When orthorhombic In5P3S3 in Pmm2, No. 25 (T = 300 K) is calculated with r2SCAN+rVV10, the median speed of heat-carrying phonons along the highest-κ direction is 1.5 km s⁻¹ and the median phonon scattering time for heat-carrying modes in the direction of best heat conduction is 27 ps.

We ran r2SCAN+rVV10 on monoclinic MnAsS4 in C2/m, No. 12 (T = 600 K) and found that its median speed of the phonons responsible for heat conduction along the hardest heat-flow direction is 1.7 km s⁻¹ and its κ-weighted median phonon lifetime for transport along the least conductive direction is 30 ps.

When orthorhombic MoO3 in Pna21, No. 33 (T = 300 K) is calculated with DFT-r2SCAN, the median speed of heat-carrying phonons along the highest-κ direction is 2.8 km s⁻¹ and the median phonon scattering time for heat-carrying modes in the direction of best heat conduction is 2.3 ps.

When monoclinic Sb3O4Cl in P2/c, No. 13 (T = 300 K) is calculated with DFT-r2SCAN, the median speed of heat-carrying phonons along the highest-κ direction is 1.6 km s⁻¹ and the median phonon scattering time for heat-carrying modes in the direction of best heat conduction is 2.3 ps.